Calculated properties

Formula & Space group & System & Method & Remark & Result \\
\hline
MFM capacitor of tetragonal (P4mm) KNbO3 (001) with its Ru-terminated RuAl(001) top and bottom electrodes shorted & - & 16 cation planes thick, ending in NbO2 below and KO above, CsCl-type RuAl strained to fit the film, abrupt single-domain model & RPBE on r²SCAN+rVV10 geometries & not checked against measurements; the electrode is strained by up to 5.8%; sensitive to the k-mesh; carriers spilled into the film in r2SCAN+rVV10, so barriers and fields reflect a pinned band edge, not the interface; such voltages were far off in lab checks, mostly with the wrong sign & built-in voltage (top electron barrier minus bottom, at zero displacement field) -0.15 V \\
a-InZnO (In:Zn = 5:1) & - & O atom (bonded to 4 In; 2.85 Å from the defect) at an O vacancy with one H 3.4 Å away (charge -1; as H on metal; the missing O was bonded to 3 In and 1 Zn; the metals nearest to the vacant site are In at 1.7 Å, In at 2.0 Å, In at 2.4 Å, In at 2.5 Å and Zn at 3.7 Å) & r²SCAN & such values missed their lab check; a learned potential made the glass; the structure isn't a minimum in HSE06; it may ionize in a larger cell; metals trap two of the electrons, and in HSE06 such forms are almost never as stable as charge +1 & quadrupole coupling C_Q of ¹⁷O -4.14 MHz; field-gradient asymmetry η 0.70 \\
Cu2O & Pn-3m & N on O's site next to N on O's site, in its lowest form at each charge & HSE06 & the spin is unsure; the supercell may bias an open shell's anisotropy; not checked against measurements & lowest principal value of the elastic dipole (positive if it expands the crystal) (charge 0) -3.2 eV; middle principal value of the elastic dipole (positive if it expands the crystal) (charge 0) -2.9 eV; highest principal value of the elastic dipole (positive if it expands the crystal) (charge 0) -1.2 eV \\
zinc-blende GaAs & F-43m & Ag on Ga's site, net spin 1 μB at charge -1 and 0 μB at charge -2 & HISS + one-dimensional multiphonon theory with HSE06 coupling & from an extrapolated curve; other routes probably dominate; such values missed their lab check badly, and real capture can be far faster & direct multiphonon capture cross-section at 300 K (hole capture at charge -2) 8.9e-21 cm² \\
amorphous In-Ga oxide (In:Ga = 1:1) & - & O atom (bonded to 2 In and 1 Ga; 2.58 Å from the defect) at an O vacancy with one H 2.1 Å away (charge -1; as H on metal; the missing O was bonded to 1 In and 2 Ga; the metals nearest to the vacant site are Ga at 1.4 Å, In at 1.7 Å, Ga at 2.5 Å, Ga at 3.4 Å and Ga at 3.4 Å) & HSE06 on r²SCAN geometries & such values missed their lab check; a learned potential made the glass; the structure isn't a minimum in HSE06; metals trap two of the electrons, and in HSE06 such forms are almost never as stable as charge +1 & quadrupole coupling C_Q of ¹⁷O 4.69 MHz \\
gas-phase dissociative electron attachment e⁻ + Hf(SiCl3)(NMe2)3 → Hf(SiCl3)(NMe2)2 + NMe2⁻ & - & - & PBE0-D3(BJ)//ωB97X-D3(BJ) & not checked against measurements & thermochemical threshold energy at 0 K 3.94 eV \\
monoclinic ZrO2 & P21/c & Si on Zr's site next to interstitial O, charge -1, spin 1/2, about C1 symmetry, nucleus: Zr with 8 O at 2.07 to 2.40 Å, 2.26 Å from the atom with the most spin & DD-PBE0 on HSE06 geometries & this charge is never the stable one; the isotropic part is numerically unsure by about 3 MHz; the isotropic part lacks core polarization & isotropic ⁹¹Zr hyperfine coupling a 10.9 MHz \\
orthorhombic HfO2 & Pca2_1 & V_O-Si_Hf associate, charge -1, spin 1/2, on the O site with 3 Hf at a mean 2.10 Å, about C1 symmetry, nucleus: Hf with 6 O at 2.00 to 2.29 Å, 3.28 Å from the atom with the most spin & PBEsol on HSE06 geometries & the electron may be partly the host's own; the isotropic part lacks core polarization & isotropic ¹⁷⁷Hf hyperfine coupling a 38.4 MHz; axial ¹⁷⁷Hf hyperfine coupling b (A∥ = a + 2b) 3.61 MHz \\
amorphous In-Zn oxide (In:Zn = 1:1) & - & O atom (bonded to 2 In and 1 Zn at 1.88 to 2.10 Å), defect-free, quenched sample 6 & HSE06 on r²SCAN geometries & such values missed their lab check; a learned potential made the glass & quadrupole coupling C_Q of ¹⁷O 4.24 MHz \\
zinc-blende AlAs & F-43m & vanadium (V, which isn't a vacancy) on Al's site, net spin 2 μB at charge 0 and 3 μB at charge -1 & DD-r²SCAN & from an extrapolated curve; such barriers missed their lab check, and real ones can be far lower & classical capture barrier from the configuration-coordinate curves (electron capture at charge 0) 0.21 eV \\
a-InGaZnO (In:Ga:Zn = 1:4:1) & - & O atom (bonded to 2 Ga and 1 Zn at 1.86 to 1.92 Å), defect-free, quenched sample 6 & HSE06 on r²SCAN geometries & such values missed their lab check; a learned potential made the glass & quadrupole coupling C_Q of ¹⁷O 4.62 MHz \\
an N vacancy near the interface of amorphous Al2O3 on amorphous Si3N4 & - & 1.8 Å into the amorphous Si3N4 from interface 2, at a site bonded to 3 Si & HSE06 & one site in one model; this method missed its lab check & effective correlation energy U (charge +2) -0.82 eV; effective correlation energy U (charge +1) 2.35 eV; effective correlation energy U (charge 0) 0.08 eV \\
HfO2:Mg (Pca2₁, 3.12% cation-site substitution, 1.56% of O sites vacant for charge balance) & - & (001) film at +2% biaxial strain, one quasi-random Hf31MgO63 cell, uniform polarization reversal with the polar and spacer layers swapping roles & r²SCAN+rVV10 & - & volume per cation site (at the transition state) 34.17 Å³; calculated band gap (at the transition state) 4.30 eV \\
amorphous InGaZnO4 of low density (4.75 g/cm³) & - & O atom (neighbours Ga at 1.85 Å (which has 4 O), In at 2.02 Å (5 O), Zn at 2.07 Å (4 O)), defect-free, quenched sample 7, 1 eV broadening, energy scale calibrated to ZnO's measured peak & r²SCAN with half a core hole & such values missed their lab check; a learned potential made the glass & onset of the O K-edge absorption (where the cross-section reaches 0.25 Mb) 531.23 eV; centroid of the O K-edge absorption (over 528 to 548 eV) 538.62 eV; peak energy of the O K-edge absorption (1st of 2 peaks) 536.0 eV; peak energy of the O K-edge absorption (2nd of 2 peaks) 539.3 eV \\
F/Ag(111) with 13.9 F atoms nm⁻² adsorbed on the originally clean surface & - & removal of one surface atom as Ag(g), 0.86 nm² cell & RPBE//r²SCAN+rVV10 & not checked against measurements; a rebuilt layer, which a real surface needn't reach; an upper bound & removal energy (at the easiest site found, with any ligands taken from the surface) 2.05 eV \\
gaseous IrCp(CO)(NCMe) & - & name: (acetonitrile)(carbonyl)(cyclopentadienyl)iridium & G0W0@ωB97X-D3(BJ)//ωB97X-D3(BJ) & not checked against measurements & binding energy of occupied level 19 (counted from the highest, with levels of like energy grouped) 18.5 eV; binding energy of occupied level 20 (counted from the highest, with levels of like energy grouped) 18.5 eV; binding energy of occupied level 21 (counted from the highest, with levels of like energy grouped) 23.1 eV; binding energy of occupied level 22 (counted from the highest, with levels of like energy grouped) 23.9 eV; binding energy of occupied level 23 (counted from the highest, with levels of like energy grouped) 27.5 eV; binding energy of occupied level 24 (counted from the highest, with levels of like energy grouped) 27.8 eV \\